DFT results

OFR2 predicts that Sr₂RuAlO₆ (Fm3̄m) (remark: not the ground state) has an E_f of -2.46 eV atom⁻¹.

MS-B86bl predicts that SnPtO₄ (P2/m) has an E_f of -0.91 eV atom⁻¹.

r2SCAN+D3(BJ) gives C₄H₄I₂ZnN₂ (Imma) (remark: doubtful: it includes the strain energy of another functional's geometry) an E_f of -0.17 eV atom⁻¹.

r2SCAN gives La₂Cu₃Al₄Ge (P4̄m2) an E_f of -0.48 eV atom⁻¹.

PET-OMAD-S (machine-learned potential) gives PtZn₈ (I4/mmm) an E_f of -0.17 eV atom⁻¹.

MACE-MPA-0 (machine-learned potential) predicts that BaAuCdGe₂ (I4̄m2) has an E_f of -0.43 eV atom⁻¹.

PBEsol gives SrAl₂HfO₆ (P6̄m2) an E_f of -2.31 eV atom⁻¹.

optPBE-vdW predicts that Pb₃Zn₂Te₅ (R3̄m) (remark: doubtful: it includes the strain energy of another functional's geometry) has an E_f of -0.29 eV atom⁻¹.

PET-OMAD-S (machine-learned potential) gives InAg₂Sb (P4/mmm) an E_f of 0.17 eV atom⁻¹.

LDA predicts that LaCo₂ (Fd3̄m) (spins ferromagnetic) (remark: doubtful: it includes the strain energy of another functional's geometry) has an E_f of -0.10 eV atom⁻¹.

PBEsol predicts that Ni₂Fe₂Co₃ (R3m) has an E_f of 0.03 eV atom⁻¹.

TM predicts that TaAu6Sb (P4/mmm) has an E_f of 0.11 eV atom⁻¹.

r2SCAN gives Na₃LuCl₆ (R3̄) an E_f of -2.29 eV atom⁻¹.

LDA gives V₃Ru₃Ga₂ (R3m) (remark: doubtful: it includes the strain energy of another functional's geometry) an E_f of -0.34 eV atom⁻¹.

r2SCAN predicts that Rb2Sb2SSe3 (P1) has an E_f of -0.83 eV atom⁻¹.

r2SCAN+SOC gives BaCuGa2 (Cmcm) an E_f of -0.41 eV atom⁻¹.